Computed values

- MnNiSe2O8 (P-3m1): AM05 (remark: not the ground state) largest atomic spin magnetic moment 4.277 μ_B